DFT results

According to DFT-LDA, a neutral missing chlorine atom (v_{Cl}) in tetragonal RbCl2F (space group P4/mmm, no. 123) (32-atom cell) has a calculated gap between filled and empty levels of 0.810 eV. According to HSE06 hybrid DFT, a neutral missing cadmium atom (v_{Cd}) (next to 4 Se) in tetragonal Cd5S2Se3 (space group I-4m2, no. 119) (30-atom cell) has a calculated gap between filled and empty levels of 0.000 eV. According to r2SCAN+rVV10, a neutral missing indium atom (v_{In}) (site 8 of 8) in a sheet of In4Se3S (32-atom cell) has a calculated gap between filled and empty levels of 0.017 eV. According to HSE06+D3(BJ), substitutional molybdenum on the silicon site (Mo_{Si}) in orthorhombic silicon(IV) selenide (1 in 12) has a calculated gap between filled and empty levels of 1.471 eV.